DFT results

| Crystal | Case | Functional | Remark | ω_harm [1/cm] |
|---|---|---|---|---|
| (101) surface of α-cristobalite SiO2 with 4.9 Q³ silanols/nm² | band of the bend of OH bonded to Si (the lower in wavenumber of 2 such; one mode per cell) at the reacting site after the step O-SiMe3* + SiH(NMe2)3 → O-SiH(NMe2)2* + SiMe3(NMe2) (earlier: SiMe3(NMe2) binds at O-H and loses NMe2 as HNMe2), computational cell 1.6 nm² in area | rev-vdW-DF2 | such values missed their lab check in r2SCAN+rVV10; the product may have lower forms | 1033 |